Crystal, Space group, Method, Debye temperature (elastic) [K], lab value
wurtzite AlAs, P63mc, r2SCAN+D3(BJ), 400.1, "AlAs (cubic, F-43m): Debye temperature = 417 K (300 K)"